Computed values

## bixbyite In2O3 (Ia-3), Br_O, net charge +3 e
r2SCAN results
remark: such values missed their lab check, which had only other elements
In 3d E_B(defective) − E_B(pristine) in the initial-state picture for an atom 2.6 Å from the defect centre: 1.83 eV
In 3d E_B(defective) − E_B(pristine) in the initial-state picture for an atom 2.8 Å from the defect centre: 1.34 eV
In 3d E_B(defective) − E_B(pristine) in the initial-state picture for an atom 2.9 Å from the defect centre: 1.42 eV
initial-state ΔE_B(In 3d), defective minus perfect crystal, for a single atom 3.3 Å from the defect centre (lower signed value of 2 site types there): 1.16 eV
In 3d BE shift vs. defect-free bulk in the initial-state approximation (single atom 3.3 Å from the defect centre, higher-valued of 2 environments at this distance): 1.36 eV
In 3d E_B(defective) − E_B(pristine) in the initial-state picture for an atom 3.4 Å from the defect centre: 1.06 eV